Simulation summary

Crystal; Symmetry; Case; Functional; Remark; Result
InY₅; P4/mmm; -; TM; -; electronic DOS in a window of about ±0.4 eV centered on the Fermi energy 1.384 states/eV per atom
Zn₃Cd₂Rh; P4/mmm; -; HSE06; -; electronic DOS in a window of about ±0.4 eV centered on the Fermi energy 0.267 states/eV per atom
VCrNi10; C2/m; -; r²SCAN; doubtful; "electronic DOS in a window of about ±0.4 eV centered on the Fermi energy 1.038 states/eV per atom; degree of spin polarisation around EF -24.10 %; polycrystalline shear modulus in the Voigt-Reuss-Hill approximation 104.0 GPa; Young's modulus E in the Hill approximation 266.9 GPa; ω_max(Γ) of the simulation cell 306.8 cm^-1; largest on-site spin moment 2.597 μB"
TaCsF₃; Pm3̄m; on the lattice of CsVF3; r²SCAN; doubtful: a missing or small moment may come from starting with too little spin, or none; electronic DOS in a window of about ±0.4 eV centered on the Fermi energy 0.824 states/eV per atom
Y₂Ba₂AsP; Imma; -; HSE03; -; electronic DOS in a window of about ±0.4 eV centered on the Fermi energy 0.739 states/eV per atom
Fe₄SiGe₃; Im3̄m; -; vdW-DF2; doubtful; electronic DOS in a window of about ±0.4 eV centered on the Fermi energy 0.612 states/eV per atom
Sr₃Ca₃As₄P₂; P6̄2m; on the lattice of Ba3Sr3As4P2; PBEsol; doubtful; electronic DOS in a window of about ±0.4 eV centered on the Fermi energy 0.146 states/eV per atom
GaInMg₆Sr; P4mm; -; BLYP; -; "electronic DOS in a window of about ±0.4 eV centered on the Fermi energy 0.424 states/eV per atom; ω_max(Γ) of the simulation cell 237.6 cm^-1; E_mix (ref. SrMg₆Ga₂ and SrMg₆In₂, both P4/mmm) 1.068 meV per atom"
AlMgB₄; P6/mmm; 1 + 1 superlattice; HSE06; -; electronic DOS in a window of about ±0.4 eV centered on the Fermi energy 0.083 states/eV per atom
TiNb₅CN₅; P3m1; -; rev-vdW-DF2; -; electronic DOS in a window of about ±0.4 eV centered on the Fermi energy 0.419 states/eV per atom
CuCoRuTi₃; P4mm; -; PBEsol; -; electronic DOS in a window of about ±0.4 eV centered on the Fermi energy 0.924 states/eV per atom
Ir₃Ru; Fmmm; -; HISS; -; electronic DOS in a window of about ±0.4 eV centered on the Fermi energy 0.631 states/eV per atom
Ta₂Y₅O₁₂; C2/m; -; r²SCAN; doubtful: a missing or small moment may come from starting with too little spin, or none; electronic DOS in a window of about ±0.4 eV centered on the Fermi energy 0.067 states/eV per atom
VZrTa₁₀; C2/m; -; vdW-DF3-opt1; -; electronic DOS in a window of about ±0.4 eV centered on the Fermi energy 1.427 states/eV per atom
Ir₆RuFe; Cmmm; -; r2SCAN+SOC; not the ground state; "electronic DOS in a window of about ±0.4 eV centered on the Fermi energy 0.846 states/eV per atom; largest on-site spin moment 3.171 μB; maximum on-site orbital magnetic moment (absolute value) 0.065 μB"
PbSn; P4/mmm; -; PBEsol; -; "electronic DOS in a window of about ±0.4 eV centered on the Fermi energy 0.479 states/eV per atom; polycrystalline shear modulus in the Voigt-Reuss-Hill approximation 11.42 GPa; Young's modulus E in the Hill approximation 31.93 GPa; ω_max(Γ) of the simulation cell 81.83 cm^-1; VRH Poisson's ratio 0.398; polycrystalline longitudinal sound velocity 2.653 km s⁻¹"
PbSn₂GeSe₈; P2/m; -; LDA; -; electronic DOS in a window of about ±0.4 eV centered on the Fermi energy 0.557 states/eV per atom
AlMoTi₆C₄; P6̄m2; -; r²SCAN; -; electronic DOS in a window of about ±0.4 eV centered on the Fermi energy 0.460 states/eV per atom
TiNi2Al; I4/mmm; -; LDA (VWN); -; electronic DOS in a window of about ±0.4 eV centered on the Fermi energy 0.775 states/eV per atom
GaNi₂Ti₃; P4/mmm; -; SCAN; -; electronic DOS in a window of about ±0.4 eV centered on the Fermi energy 0.966 states/eV per atom
Cu₂ZnAu₆; P1̄; -; LDA; -; electronic DOS in a window of about ±0.4 eV centered on the Fermi energy 0.275 states/eV per atom
L10 IrMn; P4/mmm; -; LDA; -; "electronic DOS in a window of about ±0.4 eV centered on the Fermi energy 1.085 states/eV per atom; largest on-site spin moment 2.224 μB"
L10 AgPd; P4/mmm; 1 + 1 superlattice; HSE06; -; electronic DOS in a window of about ±0.4 eV centered on the Fermi energy 0.303 states/eV per atom
Mo₂SrGe₂C; P4/mmm; -; PBEsol; -; "electronic DOS in a window of about ±0.4 eV centered on the Fermi energy 0.489 states/eV per atom; ω_max(Γ) of the simulation cell 713.7 cm^-1"
TiRh; Cmcm; -; HSEsol; -; electronic DOS in a window of about ±0.4 eV centered on the Fermi energy 0.587 states/eV per atom
Ti4FeZn; P4/mmm; -; AM05; -; electronic DOS in a window of about ±0.4 eV centered on the Fermi energy 0.840 states/eV per atom
Al₆Co₄NbTa; I4/mmm; +1% biaxial strain in the (100) plane, other dimensions held; PBEsol; -; "electronic DOS in a window of about ±0.4 eV centered on the Fermi energy 0.536 states/eV per atom; strain energy 3.205 meV per atom; average in-plane stress (tensile positive) 3.880 GPa"
Au₈NiMnSc₂; I4/mmm; -; r²SCAN; -; "electronic DOS in a window of about ±0.4 eV centered on the Fermi energy 0.448 states/eV per atom; degree of spin polarisation around EF -21.20 %; largest on-site spin moment 4.319 μB"
LaC; I4/mmm; -; HSE06; doubtful: the average over energy may be far from the value at the Fermi level itself, and can even change the other way; electronic DOS in a window of about ±0.4 eV centered on the Fermi energy 0.267 states/eV per atom
CoFeSi₄; I422; -; LDA; -; electronic DOS in a window of about ±0.4 eV centered on the Fermi energy 0.546 states/eV per atom
PtZr₃Se₈; P3̄m1; at 1.5 GPa; OFR2; -; electronic DOS in a window of about ±0.4 eV centered on the Fermi energy 0.162 states/eV per atom
Al₂MoTi₅C₄; P3̄m1; -; AM05; -; electronic DOS in a window of about ±0.4 eV centered on the Fermi energy 0.349 states/eV per atom